| formula | space group | system | method | remark | E_form [eV] |
|---|---|---|---|---|---|
| NaLiI₆O₁₆ | P4̄ | neutral O vacancy (V_O) (site 2 of 4), 24-atom cell, from the pure elements | PW91 | doubtful: it includes the strain energy of another functional's geometry | 0.85 |
| ordered Ta₀.₂₅Nb₀.₇₅C | Pm3̄m | neutral Nb vacancy (V_Nb), 32-atom cell, from the pure elements | DFT (PBE) | - | 4.54 |
| BaSrNiAsO₆ | F4̄3m | neutral Ba vacancy (V_Ba), 40-atom cell, from the pure elements | DFT (PBEsol) | - | 8.84 |
| AlIn₃P₂As₂ | Pm | neutral Al-on-In antisite defect (Al_In) (site 3 of 3), 32-atom cell, from the pure elements | DFT (PBEsol) | - | -0.54 |
| HfO2 | Pca21 | neutral O interstitial, 24-atom cell, Hf-rich | SevenNet-l3i5+D3(BJ) (machine-learned potential) | - | 7.64 |
| NbW₄ | I4/mmm | neutral W vacancy (V_W) (next to 4 Nb and 4 W), 25-atom cell, Nb-rich | r2SCAN meta-GGA | - | 3.65 |
| PtSSe | P3m1 | neutral F interstitial (Fᵢ), 24-atom cell, from the pure elements | SevenNet-0+D3(BJ) (machine-learned potential) | - | -1.08 |
| WMoTe4 | P-6m2 | neutral W vacancy, 24-atom cell, from the pure elements | MACE-MPA-0 (machine-learned potential) | doubtful: it includes the strain energy of another functional's geometry | 1.46 |
| ordered Ga₀.₂Al₀.₈Sb | Cm | neutral Sb vacancy (V_Sb) (next to 3 Al and 1 Ga), 50-atom cell, from the pure elements | DFT (PBE) | doubtful: it includes the strain energy of another functional's geometry | 3.06 |
| ordered Si₀.₀₆₂₅Ge₀.₉₃₇₅ | P3m1 | neutral Ge vacancy (V_Ge) (site 9 of 15), 48-atom cell, Ge-rich | PET-OMat-S (machine-learned potential) | - | 2.35 |
| LiRuGa₄ | P4/mmm | neutral Li vacancy (V_Li), 24-atom cell, from the pure elements | DFT (PBE) | - | 0.96 |
| TaS2 | - | neutral S vacancy in a sheet, under +4% of biaxial strain in its plane, 36-atom cell, S-rich | PET-OMat-S (machine-learned potential) | - | 2.00 |
| In₃GaSe₂S₂ | P3m1 | neutral S vacancy (V_S) (next to 3 In), 32-atom cell, from the pure elements | DFT-LDA | doubtful: it includes the strain energy of another functional's geometry | 2.69 |
| Mg₂SnGeO₆ | R3 | neutral Sn vacancy (V_Sn), 40-atom cell, from the pure elements | DFT (PBEsol) | doubtful: it includes the strain energy of another functional's geometry | 10.12 |
| FeSbO₄ | Cmmm | neutral Sb vacancy (V_Sb), 24-atom cell, from the pure elements | optB88-vdW | doubtful: it includes the strain energy of another functional's geometry | 5.19 |
| CdSiN2 | R3m | neutral N vacancy (4-fold site), 28-atom cell, from the pure elements | MACE-MPA-0 (machine-learned potential) | - | -0.53 |
| Sn₂GeSi₃N₈ | Pm | neutral N vacancy (V_N) (site 7 of 8), 28-atom cell, from the pure elements | DFT (PBE) | - | 1.12 |
| Ta₂CN | P3m1 | neutral C vacancy (V_C), 36-atom cell, from the pure elements | r²SCAN+D3(BJ) | - | 0.33 |
| ZnSnAs₂ | P3m1 | neutral interstitial Zn (Znᵢ), 36-atom cell, from the pure elements | DFT-LDA | doubtful: it includes the strain energy of another functional's geometry | 0.67 |
| cubic Ag2O | Pn-3m | neutral Ag vacancy, 24-atom cell, Ag-rich | SevenNet-l3i5+D3(BJ) (machine-learned potential) | - | 0.41 |
| CdNiTiTe4 | - | neutral Cd vacancy in a sheet, 28-atom cell, from the pure elements | DFT (PBE) | - | 0.47 |
| ordered Ta₀.₅Nb₀.₅C | Pmm2 | neutral Nb-on-Ta antisite defect (Nb_Ta), 32-atom cell, from the pure elements | SevenNet-0 (machine-learned potential) | - | 0.17 |
| InAlPSb | R3m | neutral In vacancy (V_In), 28-atom cell, from the pure elements | MACE-MPA-0+D3(BJ) (machine-learned potential) | - | 2.18 |
| HfZr2TiO8 | I-42m | neutral Hf-on-Zr antisite, 24-atom cell, from the pure elements | MACE-MPA-0 (machine-learned potential) | - | -0.58 |
| ordered InP₀.₅Sb₀.₅ | P3m1 | neutral In vacancy (V_In) (next to 1 P and 3 Sb), 36-atom cell, from the pure elements | PET-OMat-S (machine-learned potential) | - | 1.83 |
| SnGeSi₁₀ | P1 | neutral Si vacancy (V_Si) (site 7 of 10), 24-atom cell, from the pure elements | PET-OMat-S (machine-learned potential) | - | 1.83 |
| LaYSc2O6 | R3 | neutral Sc vacancy (site 1 of 2), 30-atom cell, from the pure elements | revPBE | doubtful: it includes the strain energy of another functional's geometry | 9.83 |
| 4H-SiC | - | neutral C vacancy (V_C) (site 1 of 2), 32-atom cell, Si-rich | DFT (PBE) | - | 3.61 |
| Sc₂InGaO₆ | P3̄m1 | neutral O vacancy (V_O) (next to 3 Ga and 1 Sc), 30-atom cell, from the pure elements | MACE-MPA-0 (machine-learned potential) | - | 3.89 |
| HfGeO4 | Cmmm | neutral O interstitial, 24-atom cell, from the pure elements | MS2 | doubtful: it includes the strain energy of another functional's geometry | 0.84 |
| PdTaNbS₆ | Cm | neutral interstitial Pd (Pdᵢ), 27-atom cell, from the pure elements | rev-vdW-DF2 | doubtful: it includes the strain energy of another functional's geometry | 0.30 |
| SnGeSSe | Pm | neutral S vacancy (V_S) (next to 2 Ge and 1 Sn), 32-atom cell, from the pure elements | DFT (PBEsol) | doubtful: it includes the strain energy of another functional's geometry | 2.10 |